First-principles data

AlBNSb (R3m), neutral Sb vacancy, 28-atom cell, from the pure elements
functional: DFT (PBEsol)
formation energy: 1.01 eV